| Formula | Space group | Method | Result |
|---|---|---|---|
| La3Ge2Cl | Immm | r2SCAN | plasma frequency ωp 1.15 eV; vF,rms 2.88 ×10⁵ m/s; ρ0λ product 119 ×10⁻¹⁶ Ω m²; smallest intraband plasma frequency 0.95 eV; largest principal value of ωp 1.34 eV; resistivity–mean free path product along the best axis 85.0 ×10⁻¹⁶ Ω m² |
| tetragonal Mo2MnSnN | P4/mmm, tetragonal | r2SCAN | Sn 5p orbital occupancy per atom 2.8; mean energy of the filled tin 5p states measured from the Fermi level -4.06 eV; N 2p orbital occupancy per atom 4.1; mean energy of the filled nitrogen 2p states measured from the Fermi level -6.48 eV |
| monoclinic Sr3Al2N4 | C2/c, monoclinic | r2SCAN | closest Al–N contact distance 1.91 angstrom; closest Sr–N contact distance 2.58 angstrom |
| trigonal TlMnInF6 | P-31c, trigonal | r²SCAN+U | average volume of thallium atoms by Bader partitioning 32.2 Å³; average volume of manganese atoms by Bader partitioning 10.3 Å³; average volume of indium atoms by Bader partitioning 11.5 Å³; average volume of fluorine atoms by Bader partitioning 17.0 Å³ |
| orthorhombic PaBrCl4 | Pnnm, orthorhombic | r²SCAN+rVV10 | closest Pa–Cl contact distance 2.49 angstrom; closest Pa–Br contact distance 2.86 angstrom |
| monoclinic Ba3Sn2P4 | P2_1/c, monoclinic | r²SCAN+rVV10 | electron effective mass along [101] 0.19 m₀; me*[010] 0.92 m₀; electron effective mass along [10−1] 1.6 m₀ |
| Ni3Pt2 | P-1 | r2SCAN | nearest-neighbour Ni–Ni distance 2.50 angstrom; closest Ni–Pt contact distance 2.53 angstrom |
| monoclinic Nb2S3 | C2/m, monoclinic | r2SCAN | net magnetization 0.02 μ_B/atom |
| orthorhombic Sr2CeInS5 | Cmc2_1, orthorhombic | r²SCAN+rVV10 | saturation magnetisation μ_0M_s 0.052 T |
| tetragonal Sr2Pd4Bi3As | P-4m2, tetragonal | r2SCAN | formation energy per atom -0.65 eV per atom |
| orthorhombic Co5NiPt6 | Immm, orthorhombic | r2SCAN | product of resistivity and electron mean free path along the least favourable axis 12.6 ×10⁻¹⁶ Ω m²; spin polarization of the current 65 % |
| tetragonal Ca4MgF10 | I4/m, tetragonal | r2SCAN | average volume of calcium atoms by Bader partitioning 11.1 Å³; average volume of magnesium atoms by Bader partitioning 5.2 Å³; average volume of fluorine atoms by Bader partitioning 14.1 Å³ |